At the rev-vdW-DF2 level, FeNiAsCl in Pmm2, No. 25 (remark: not the ground state) shows a lattice constant a of 3.486 Å, a lattice constant b of 3.530 Å, a lattice constant c of 5.804 Å, a density of 5.231 g/cm³ and a mean distance to the nearest neighbour of 2.357 Å.
At the DFT (r2SCAN) level, wurtzite BP in P63mc (+1% biaxial strain in the (0001) plane) shows a lattice constant a of 3.220 Å, a lattice constant c of 5.286 Å, a density of 2.924 g/cm³, a mean distance to the nearest neighbour of 1.973 Å, a shortest distance from P to its first shell of neighbours of 1.973 Å and a longest distance from P to its first shell of neighbours of 1.982 Å. When unstrained BP (sphalerite, F-43m) is measured, the density is 2.97 g/cm³ (theoretical (X-ray) density).
According to DFT-PBE, Mg3Zn2O5 in R-3m, No. 166 has a lattice constant a of 3.035 Å, a lattice constant c of 37.00 Å, a density of 4.790 g/cm³ and a mean distance to the nearest neighbour of 2.132 Å.
At the DFT-PBE level, In3GaP2As2 in Cm, No. 8 (+0.8% biaxial strain in the (010) plane) shows a lattice constant a of 14.07 Å, a lattice constant b of 4.184 Å, a lattice constant c of 7.381 Å, a density of 4.856 g/cm³, a mean distance to the nearest neighbour of 2.533 Å and a shortest distance from As to its first shell of neighbours of 2.535 Å.
At the DFT-PBE level, Ta3NbO10 in Pm, No. 6 (+0.5% uniaxial strain along [010]) shows a lattice constant a of 3.865 Å, a lattice constant b of 3.906 Å, a lattice constant c of 13.15 Å, a density of 6.655 g/cm³, a mean distance to the nearest neighbour of 1.945 Å and a shortest distance from Nb to its first shell of neighbours of 1.894 Å.
At the DFT-PBEsol level, GeSi4 in R-3m, No. 166 shows a lattice constant a of 3.873 Å, a lattice constant c of 47.41 Å, a density of 2.993 g/cm³ and a mean distance to the nearest neighbour of 2.360 Å.
According to DFT-PBEsol, Mg3Cu5 in C222 (+2% uniaxial strain along [001]) has a lattice constant a of 5.325 Å, a lattice constant b of 7.724 Å, a lattice constant c of 5.431 Å, a density of 5.808 g/cm³, a mean distance to the nearest neighbour of 2.632 Å and a shortest distance from Mg to its first shell of neighbours of 2.615 Å.
At the DFT-PBE level, Ir3Te5Se in Cm, No. 8 (+0.8% biaxial strain in the (010) plane) shows a lattice constant a of 20.07 Å, a lattice constant b of 4.000 Å, a lattice constant c of 5.404 Å, a density of 9.908 g/cm³, a mean distance to the nearest neighbour of 2.628 Å and a shortest distance from Ir to its first shell of neighbours of 2.566 Å.
At the PBE+U level, Gd2Pt3Si2 in Pbam, No. 55 shows a lattice constant a of 6.779 Å, a lattice constant b of 8.974 Å and a lattice constant c of 4.216 Å.
At the DFT (LDA) level, Na3FeO4 in Pmn21 shows a lattice constant a of 8.816 Å, a lattice constant b of 4.643 Å, a lattice constant c of 4.637 Å, a density of 3.304 g/cm³, a mean distance to the nearest neighbour of 1.917 Å and a shortest distance from O to its first shell of neighbours of 1.687 Å.
According to DFT-PBE, Ta3WC4 in C2/m, No. 12 (-1.5% biaxial strain in the (001) plane) has a lattice constant a of 10.27 Å, a lattice constant b of 3.097 Å, a lattice constant c of 5.521 Å, a density of 14.89 g/cm³, a mean distance to the nearest neighbour of 2.192 Å and a shortest distance from C to its first shell of neighbours of 2.190 Å.
According to DFT-PBEsol, MgPd6Au in P4/mmm, No. 123 has a lattice constant a of 3.909 Å, a lattice constant c of 7.847 Å, a density of 11.91 g/cm³, a mean distance to the nearest neighbour of 2.756 Å, a shortest distance from Pd to its first shell of neighbours of 2.753 Å and a longest distance from Pd to its first shell of neighbours of 2.786 Å.
According to PBE+U, CsMnW2O8 in P-1, No. 2 has a lattice constant a of 5.446 Å, a lattice constant b of 5.611 Å and a lattice constant c of 8.798 Å.
According to DFT-PBEsol, AuGaSeTe in R3m, No. 160 has a lattice constant a of 4.297 Å, a lattice constant c of 20.36 Å, a density of 7.242 g/cm³ and a mean distance to the nearest neighbour of 2.500 Å.
At the DFT-PBE level, KScSTe in R3m, No. 160 (-0.75% uniaxial strain along [11-20]) shows a lattice constant a of 4.053 Å, a lattice constant c of 23.48 Å, a density of 3.652 g/cm³, a mean distance to the nearest neighbour of 2.864 Å, a shortest distance from S to its first shell of neighbours of 2.662 Å and a longest distance from S to its first shell of neighbours of 2.676 Å.
At the DFT-PBEsol level, Ti2CrN3 in C2/m, No. 12 shows a lattice constant a of 5.109 Å, a lattice constant b of 8.850 Å, a lattice constant c of 5.045 Å, a density of 5.870 g/cm³, a mean distance to the nearest neighbour of 2.060 Å and a β of the conventional cell of 109.7 °.